Calculated properties

Ti5WCu2 (I4/mmm) by r²SCAN+SOC → D(E) averaged from about 0.2 eV below to about 0.2 eV above EF 1.225 states/eV per atom